DFT results

[DFT-r2SCAN] V2AlC (vanadium aluminum carbide) [P63/mmc, #194], H at a vacancy trap on the Al sublattice, H coordinated by 3 V: d_min(H-V) = 1.88 Å, H–vacancy distance (vacancy on the nearest ideal Al site) = 1.25 Å
[DFT-r2SCAN] V2N (vanadium nitride) [P-31m, #162], interstitial hydrogen (H_i), most stable position, H coordination: 6 V + 2 N: d_min(H-V) = 2.01 Å, d_min(H-N) = 2.31 Å, distance from H to the nearest ideal V lattice site = 2.01 Å